Simulation summary

| crystal | space group | system | functional | remark | energy change on moving the guest from a bulk cubic site on its lower-energy side of the polar fault to the site nearest the fault plane (negative if bound) [eV] | energy change on moving the guest from a bulk cubic site on its lower-energy side of the polar fault to the lowest-energy site near the fault (negative if bound) [eV] |
|---|---|---|---|---|---|---|
| hexagonal SiC (silicon carbide) | P63mc, #186 | substitutional V on the Si site at the (3,1) single Shockley stacking fault on the (0001) plane, 4H, Zhdanov sequence towards the Si face, q = +1 | HSE06 on r2SCAN geometries (VASP) | not checked against measurements; uncertain by about 0.005 eV from the potential step across the fault | 0.030 | 0.007 |